DFT results

## monoclinic In2O3 (C2/m)
PBE results
remark: doubtful: it includes the strain energy of another functional's geometry
energy relative to the Ia-3 structure: 107.6 meV/atom

## rhombohedral La2O3 (R-3c)
PBE+D3(BJ) results
remark: doubtful: it includes the strain energy of another functional's geometry
energy relative to the Ia-3 structure: 46.80 meV/atom

## orthorhombic Mn2O3 (Cmcm)
PET-OMat-S (machine-learned potential) results
energy relative to the Ia-3 structure: 222.1 meV/atom

## A-type Y2O3 (P-3m1)
PBEsol results
energy relative to the Ia-3 structure: 47.61 meV/atom